First-principles data

compound & symmetry & system & functional & result \\
\hline
tetragonal TiWN₂ & P4/mmm & (001)-oriented surface, TiN-terminated, with WN beneath and, on the other side, WN-terminated, with TiN beneath & r2SCAN meta-GGA & average isotropic surface stress (positive = tensile) 8.4 N/m \\
monoclinic Sr₃Ir₂C & C2/c & (101)-oriented surface, Sr-terminated, with Ir beneath & r2SCAN meta-GGA & mean of the two principal surface stresses (tension positive) 1.5 N/m \\
tetragonal La₂NiO₄ & P4₂/ncm & (100)-oriented surface, terminated by a half layer of O, with O beneath, from the bulk band edges & HSE06 hybrid DFT & electron affinity 2.2 eV \\
hexagonal ordered W₀.₅Mo₀.₅S₂ & P6̄m2 & substitutional Co on the W site & r2SCAN+rVV10 with HSE06 band edges & acceptor ionization energy (-1/0) 0.85 eV; (-1/0) charge transition level below the CBM 0.52 eV; (-2/-1) charge transition level above the VBM 1.07 eV; (-2/-1) charge transition level below the CBM 0.30 eV \\